Calculated properties

With r²SCAN, we obtain for the AgCu₂PSe₄ (1 0 1) surface (space group I4̄2m, no. 121) (top layer half a layer of Ag, then Se, from the bulk band edges) a VBM depth below vacuum of 4.77 eV.
Calculations on the Sr₃MnSn₂O₉ (101̄0) surface (space group P3̄m1, no. 164) (top layer half a layer of O, then SrMnO, from the bulk band edges) with HSE06 yield a VBM depth below vacuum of 6.99 eV.